We ran DD-RSH-CAM on Cl on N's site in h-BN in P63/mmc and found that its distance from the Cl atom to its nearest neighbour, B (charge +2) is 1.86 Å, its displacement of the Cl atom from the lattice site (charge +2) is 0.71 Å, its distance from the Cl atom to its nearest neighbour, B (charge +1) is 1.85 Å, its displacement of the Cl atom from the lattice site (charge +1) is 1.00 Å, its distance from the Cl atom to its nearest neighbour, B (charge 0) is 1.81 Å and its displacement of the Cl atom from the lattice site (charge 0) is 1.35 Å.
We ran DFT (r2SCAN) on Cl on C's site in B4C in Cm (on the 2a site with 4 B neighbours at a mean 1.56 Å) and found that its distance from the Cl atom to its nearest neighbour, B (charge +3) is 1.77 Å, its displacement of the Cl atom from the lattice site (charge +3) is 0.11 Å, its distance from the Cl atom to its nearest neighbour, B (charge +2) is 1.82 Å, its displacement of the Cl atom from the lattice site (charge +2) is 0.19 Å, its distance from the Cl atom to its nearest neighbour, B (charge +1) is 1.83 Å and its displacement of the Cl atom from the lattice site (charge +1) is 0.22 Å.
When the Cl<sub>i</sub> defect in c-BP is calculated with hybrid DFT (HSE06), the distance from the Cl atom to its nearest neighbour, B (charge +1) is 1.71 Å, the distance from the Cl atom to its nearest neighbour, B (charge 0) is 1.71 Å and the distance from the Cl atom to its nearest neighbour, B (charge -1) is 1.76 Å.